Simulation summary

According to PBE, wurtzite gallium(III) phosphide (uniaxial [112̄0] strain of +1.2%) has an average lateral strain of -0.247 %.